a free-standing (110) film of 8 cation layers cut from polar orthorhombic (Pca21) HfO2, polar axis c, 1×2 cell, bare / r2SCAN+rVV10 (remark: the same calculation in HSE06 missed its lab check; the k-mesh can miss a band edge) / ionisation energy (from the bulk band edge, mean of both faces) 6.25 eV